Computed values

compound; symmetry; method; result
monoclinic LaTiTaO6; C2; r²SCAN; "shear modulus 56.3 GPa; Young's modulus 147 GPa; Poisson ratio 0.31; density 6.49 g/cm³; hydrostatic bulk modulus 118 GPa; universal anisotropy index 0.91"
orthorhombic KIO2F2 (potassium difluoroiodate); Pca2_1; r²SCAN; "bulk over shear modulus 2.78; longitudinal sound speed 3.03 km/s; transverse sound speed 1.49 km/s; mean sound speed 1.68 km/s; Debye temperature 192 K; minimum lattice thermal conductivity 0.50 W/(m K)"
Nb2WGa2; P4/mbm; r²SCAN; "mean Bader charge (Nb) 0.95 e; mean Bader charge (W) -0.24 e; mean Bader charge (Ga) -0.83 e"
orthorhombic Ta2NbC3; Immm; r²SCAN; "permittivity at 633 nm (ε1) -6.9; permittivity at 633 nm (ε2) 9.2"
tetragonal Ti8NiCu3; P4/mmm; r²SCAN; "states at the Fermi level per eV per atom of its element (Ti 3d) 0.48; states at the Fermi level per eV per atom of its element (Ni 3d) 0.53; states at the Fermi level per eV per atom of its element (Cu 3d) 0.068"
tau-MnAl; P4/mmm; r²SCAN; "field gradient Vzz (Mn) 5.13 ×10²¹ V/m²; field gradient's asymmetry (Mn) 0.00; quadrupole coupling size (Mn) 40.9 MHz; highest NQR line (Mn) 12.3 MHz; field gradient Vzz (Al) -0.78 ×10²¹ V/m²; field gradient's asymmetry (Al) 0.00"
cubic SrB6 (strontium hexaboride); Pm-3m; r²SCAN; states at the Fermi level 0.009 per eV per atom
tetragonal YbCuSb2; P4/nmm; r²SCAN; "band centre from the Fermi level (filled shells, Sb 5s) -9.43 eV; electrons per atom (filled shells, Sb 5p) 3.5; band centre from the Fermi level (filled shells, Sb 5p) -2.99 eV"
K2Na3SiP3; Pnma; r²SCAN+rVV10 shifted to the HSE06 gap; "refractive index at long wavelengths 2.39; electronic permittivity 5.71; refractive index at 589 nm 2.74; birefringence at long wavelengths 0.448; birefringence at 589 nm 0.793; onset of direct absorption at 1 per μm 1.85 eV"
rhombohedral Ba3Sr6Pt; R-3m; r²SCAN; "mean Bader charge (Ba) 0.07 e; mean Bader charge (Sr) 0.48 e; mean Bader charge (Pt) -3.10 e"
trigonal Rb3Li2TiF9; P-3m1; HSE06; "calculated least direct gap 5.56 eV; calculated band gap with spin-orbit coupling 5.55 eV"
orthorhombic HfZrNi; Fmmm; r²SCAN; "elastic constant (C11) 184 GPa; elastic constant (C12) 81.6 GPa; elastic constant (C13) 102 GPa; elastic constant (C22) 205 GPa; elastic constant (C23) 130 GPa; elastic constant (C33) 182 GPa"